{"formula": "Pt(acac)2/CH3CH2I thermal ALD of Pt on the Pt(111) substrate with an extra H2 step ending each cycle", "case": "doses: 10 Pa for 2 s then 100 Pa for 10 s then 100 Pa for 10 s, with 5 s purges, acac: acetylacetonate", "xc": "a mean-field microkinetic model on r2SCAN+rVV10//rev-vdW-DF2 (worse than guessing on published processes)", "remark": "this model missed its lab check; the model has no sink for the precursor's carbon, so any that stays limits growth", "minimum ALD-window substrate temperature (50–400 °C scanned) [°C]": 150}